formula	space group	functional	weight gain in the first step of iron uptake [%]
MoReB	Fmmm	r2SCAN meta-GGA	8.3